Calculated properties

| formula | symmetry | theory | calculated minimum direct band gap [eV] |
|---|---|---|---|
| Cl2OSr2 | Cmmm | HSE06@PBE | 5.444 |